{"formula": "amorphous Al2O3 with 7.2 F per nm²", "case": "reaction Al(TMEDA)* + 3 F* → Al vacancy + AlF3(TMEDA)(g) (TMEDA = tetramethylethylenediamine) at a top Al atom (originally bonded to 2 O and 2 F), 1.11 nm² cell", "xc": "ωB97M-V//r2SCAN+rVV10", "remark": "not checked against measurements; one patch of a glass that a learned potential made; the surface is metastable, as it has a lower form", "energy change on desorption of the etch product [eV]": 3.22}
{"formula": "β-ZrF4 (-111) facet", "case": "reaction Zr(C2H5)* + 3 F* → Zr vacancy + ZrF3(C2H5)(g) at a top Zr atom (originally bonded to 6 F), 1.80 nm² supercell", "xc": "RPBE//r2SCAN+rVV10", "remark": "not checked against measurements", "energy change on desorption of the etch product [eV]": 0.31}